Simulation summary

Calculations on manganese incorporated on the vanadium sublattice in VRuGa intermetallic (space group I4mm) (substituted fraction x = 1/9) with PBEsol yield a near-Fermi-level density of states (DOS, window half-width ≈ 0.4 eV) of 0.652 states/eV per atom, a spin polarization ratio near the Fermi energy of 1.01 %, a net magnetic moment of the simulation cell (spin only) of 0.975 μ_B and a maximum local spin moment of 1.810 μ_B. Calculations on lead incorporated on the tungsten sublattice in D019 Ir<sub>3</sub>W (substituted fraction x = 1/6) with TASK yield a near-Fermi-level density of states (DOS, window half-width ≈ 0.4 eV) of 0.457 states/eV per atom. With LDA, we obtain for tungsten incorporated on the vanadium sublattice in corundum-type V<sub>2</sub>O<sub>3</sub> (space group R-3c) (substituted fraction x = 1/16) a near-Fermi-level density of states (DOS, window half-width ≈ 0.4 eV) of 0.749 states/eV per atom, a spin polarization ratio near the Fermi energy of 41.41 %, a net magnetic moment of the simulation cell (spin only) of 18.4 μ_B and a maximum local spin moment of 1.492 μ_B. Calculations on indium incorporated on the silver sublattice in CsCl-type AgLa (substituted fraction x = 1/16) with SG4 yield a near-Fermi-level density of states (DOS, window half-width ≈ 0.4 eV) of 1.068 states/eV per atom. With PBEsol, we obtain for BiSb5Te8 (space group Immm) a near-Fermi-level density of states (DOS, window half-width ≈ 0.4 eV) of 0.374 states/eV per atom and a mixing enthalpy with respect to Cmmm Bi<sub>3</sub>Te<sub>4</sub> and Cmmm Sb<sub>3</sub>Te<sub>4</sub> of -4.898 meV per atom. With HSE03, we obtain for UReB<sub>3</sub> (uranium rhenium boride) (space group P6<sub>3</sub>/mmc) a near-Fermi-level density of states (DOS, window half-width ≈ 0.4 eV) of 0.445 states/eV per atom. Calculations on Ti<sub>2</sub>Pd intermetallic (space group Fmmm) with r²SCAN+SOC yield a near-Fermi-level density of states (DOS, window half-width ≈ 0.4 eV) of 0.692 states/eV per atom. With r²SCAN, we obtain for neutral interstitial krypton in Zr<sub>2</sub>CuAs<sub>4</sub> (zirconium copper arsenide) (space group P-4m2) (28-atom host supercell) a near-Fermi-level density of states (DOS, window half-width ≈ 0.4 eV) of 0.264 states/eV per atom. With LDA, we obtain for zinc incorporated on the palladium sublattice in PdCu<sub>5</sub> intermetallic (space group Cmmm) (25% Zn substitution) a near-Fermi-level density of states (DOS, window half-width ≈ 0.4 eV) of 0.296 states/eV per atom. Calculations on lead incorporated on the copper sublattice in T′-CuLa<sub>2</sub>O<sub>4</sub> (substituted fraction x = 1/5) with HSE06 yield a near-Fermi-level density of states (DOS, window half-width ≈ 0.4 eV) of 0.066 states/eV per atom. Calculations on Ru substituting for Co in FeCoNiAl (space group F-43m) (1 in 8) with HSE06 yield a near-Fermi-level density of states (DOS, window half-width ≈ 0.4 eV) of 0.298 states/eV per atom, a spin polarization ratio near the Fermi energy of -35.84 % and a maximum local spin moment of 3.501 μ_B. With HSE12, we obtain for zinc incorporated on the aluminum sublattice (site 6 of 10) in Ag<sub>3</sub>Al<sub>5</sub> intermetallic (space group P3m1) (3.33% Zn substitution) (remark: doubtful: differences from other cells or methods may come from unequal k-meshes, smearings or other settings) a near-Fermi-level density of states (DOS, window half-width ≈ 0.4 eV) of 0.294 states/eV per atom. Calculations on Nb<sub>2</sub>Si (niobium silicide) (space group I4/mcm) with r²SCAN yield a near-Fermi-level density of states (DOS, window half-width ≈ 0.4 eV) of 0.663 states/eV per atom. Calculations on Ba<sub>2</sub>SrAlO (barium strontium aluminum oxide) (space group P4/mmm) with AM05 yield a near-Fermi-level density of states (DOS, window half-width ≈ 0.4 eV) of 0.682 states/eV per atom. With rVV10, we obtain for Mo<sub>4</sub>Ta<sub>4</sub>S<sub>2</sub>Se<sub>13</sub>I (space group Cm) a near-Fermi-level density of states (DOS, window half-width ≈ 0.4 eV) of 0.473 states/eV per atom. With r²SCAN, we obtain for Au substituting for Co (site 1 of 3) in Co3NiP4 (space group Pm) (1 in 12) a near-Fermi-level density of states (DOS, window half-width ≈ 0.4 eV) of 0.519 states/eV per atom.